Calculated properties

PBEsol on rescaled r2SCAN geometries gives cleavage fracture on (211) planes in CuBe (Pm-3m, no. 221) (separated between two adjacent mixed Cu–Be layers, originally 1.09 Å apart) (remark: not checked against measurements) an ideal work of separation to form two surfaces relaxed with (1×1) periodicity of 4.50 J/m2, a rigid W_sep (both faces together, unrelaxed) of 4.88 J/m2 and an ideal cleavage strength (rigid separation, estimated at the opening where the r2SCAN stress peaks) of 28.9 GPa.